Simulation summary

According to ωB97M-V//r2SCAN+rVV10, the reaction BCl3(g) → BCl2* + Cl* (dissociative adsorption) at neighbouring atoms of two dimers in one row (bare Si and bare Si) on otherwise hydrogen-covered silicon (001)-(2×1) surface (2.36 nm² surface cell) (remark: not checked against measurements) has a reaction energy from separated reactants to product of -2.95 eV.